Computed values

crystal & symmetry & method & remark & result \\
\hline
In2Ga2AlAs5 & Imm2 & r2SCAN & without LO-TO splitting & highest phonon wavenumber at q = 0 (without LO–TO splitting) 347 cm⁻¹ \\
MgZrAg & P63/mmc & HSE06 & - & cell volume per atom 20 Å^3/atom \\
TiNbZn2 & P4/mmm & r2SCAN & - & average DOS within approximately ±0.2 eV of the Fermi level 0.615 states/eV per atom; mean Fermi velocity ⟨vF⟩ 4.183 10⁵ m/s \\
Sc5N4 & R-3m & r2SCAN+D3(BJ) & - & cell volume per atom 13 Å^3/atom \\